DFT results

In4As3Se (I-42m) was studied in r2SCAN+rVV10, where its unscreened plasma energy of free electrons equals 3.53 eV, its least unscreened plasma energy over polarisations equals 3.39 eV, its lowest plasmon equals 1.25 eV, its width of clear window above plasmon equals 0.96 eV, its sunlight absorbed by an opaque piece equals 65 % and its daylight through a 10 nm film equals 69 %.

Bi₄In₃Mg₂ (C2/m, no. 12) was studied in r2SCAN+rVV10, where its unscreened plasma energy of free electrons equals 4.56 eV, its least unscreened plasma energy over polarisations equals 2.90 eV, its lowest plasmon equals 11.47 eV, its plasmonic quality −ε1/ε2 at 633 nm equals 0.37, its sunlight absorbed by an opaque piece equals 30 % and its daylight through a 10 nm film equals 12 %.

Within r2SCAN, AuBa₂Ga₂ (C2/c, no. 15) is found to have a unscreened plasma energy of free electrons of 2.37 eV, a least unscreened plasma energy over polarisations of 1.96 eV, a lowest plasmon of 9.55 eV, a plasmonic quality −ε1/ε2 at 633 nm of 0.00, a sunlight absorbed by an opaque piece of 48 % and a daylight through a 10 nm film of 30 %.

SrTiTaIr2 (I-4m2) was studied in r2SCAN, where its unscreened plasma energy of free electrons equals 3.04 eV, its lowest plasmon equals 13.54 eV, its sunlight absorbed by an opaque piece equals 51 %, its daylight through a 10 nm film equals 31 %, its width of hyperbolic range equals 0.00 eV and its mean interband ε2 from 800 to 2500 nm equals 26.

Within r2SCAN, Al₂AuBaPd (P4/nmm, no. 129) is found to have a unscreened plasma energy of free electrons of 4.42 eV, a least unscreened plasma energy over polarisations of 3.15 eV, a lowest plasmon of 11.34 eV, a plasmonic quality −ε1/ε2 at 633 nm of 0.82, a sunlight absorbed by an opaque piece of 34 % and a daylight through a 10 nm film of 33 %.

Within r2SCAN, B₂Ce₃N₄ (Immm, no. 71) is found to have a unscreened plasma energy of free electrons of 1.31 eV, a least unscreened plasma energy over polarisations of 0.77 eV, a lowest plasmon of 13.73 eV, a sunlight absorbed by an opaque piece of 60 %, a daylight through a 10 nm film of 41 % and a width of hyperbolic range of 0.00 eV.

Within r2SCAN, La2Pt4Zn3Sn (P-4m2) is found to have a unscreened plasma energy of free electrons of 3.60 eV, a least unscreened plasma energy over polarisations of 2.47 eV, a lowest plasmon of 12.09 eV, a plasmonic quality −ε1/ε2 at 633 nm of 0.29, a sunlight absorbed by an opaque piece of 38 % and a daylight through a 10 nm film of 33 %.

Au₂InMg₃ (Pmc2₁, no. 26) was studied in r2SCAN, where its unscreened plasma energy of free electrons equals 5.97 eV, its least unscreened plasma energy over polarisations equals 5.38 eV, its lowest plasmon equals 11.22 eV, its plasmonic quality −ε1/ε2 at 633 nm equals 1.4, its sunlight absorbed by an opaque piece equals 21 % and its daylight through a 10 nm film equals 23 %.

Sc4Bi2AsTe (P2/m) was studied in r2SCAN+rVV10, where its unscreened plasma energy of free electrons equals 3.33 eV, its least unscreened plasma energy over polarisations equals 3.23 eV, its lowest plasmon equals 16.17 eV, its sunlight absorbed by an opaque piece equals 58 %, its daylight through a 10 nm film equals 33 % and its width of hyperbolic range equals 0.00 eV.

GaInTi₂ (P4/mmm, no. 123) was studied in r2SCAN, where its unscreened plasma energy of free electrons equals 4.54 eV, its least unscreened plasma energy over polarisations equals 3.90 eV, its lowest plasmon equals 14.52 eV, its sunlight absorbed by an opaque piece equals 48 %, its daylight through a 10 nm film equals 27 % and its width of hyperbolic range equals 0.00 eV.

Ge₃Rh₂ (C2/m, no. 12) was studied in r2SCAN, where its unscreened plasma energy of free electrons equals 3.75 eV, its least unscreened plasma energy over polarisations equals 2.89 eV, its lowest plasmon equals 19.37 eV, its sunlight absorbed by an opaque piece equals 49 %, its daylight through a 10 nm film equals 21 % and its width of hyperbolic range equals 0.00 eV.

Within r2SCAN, GeMg₂Ni₃ (P6₃/mmc, no. 194) is found to have a unscreened plasma energy of free electrons of 3.50 eV, a least unscreened plasma energy over polarisations of 2.85 eV, a lowest plasmon of 16.50 eV, a plasmonic quality −ε1/ε2 at 633 nm of 0.65, a sunlight absorbed by an opaque piece of 37 % and a daylight through a 10 nm film of 34 %.

Rh₂YZr (P4/mmm, no. 123) was studied in r2SCAN, where its unscreened plasma energy of free electrons equals 5.46 eV, its least unscreened plasma energy over polarisations equals 4.71 eV, its lowest plasmon equals 11.47 eV, its plasmonic quality −ε1/ε2 at 633 nm equals 0.17, its sunlight absorbed by an opaque piece equals 42 % and its daylight through a 10 nm film equals 39 %.

TiNb2Ga (P4/mmm) was studied in r2SCAN, where its unscreened plasma energy of free electrons equals 4.60 eV, its least unscreened plasma energy over polarisations equals 3.64 eV, its lowest plasmon equals 18.80 eV, its sunlight absorbed by an opaque piece equals 38 %, its daylight through a 10 nm film equals 17 % and its width of hyperbolic range equals 0.00 eV.

Within r2SCAN, Au₈Pd₄Sr (I4/mmm, no. 139) is found to have a unscreened plasma energy of free electrons of 4.74 eV, a least unscreened plasma energy over polarisations of 4.29 eV, a plasmonic quality −ε1/ε2 at 633 nm of 0.28, a sunlight absorbed by an opaque piece of 38 %, a daylight through a 10 nm film of 31 % and a width of hyperbolic range of 0.00 eV.

Ga₃Ir₄La₂Zn (P4̄m2, no. 115) was studied in r2SCAN, where its unscreened plasma energy of free electrons equals 3.42 eV, its least unscreened plasma energy over polarisations equals 2.88 eV, its lowest plasmon equals 13.79 eV, its sunlight absorbed by an opaque piece equals 43 %, its daylight through a 10 nm film equals 19 % and its width of hyperbolic range equals 0.00 eV.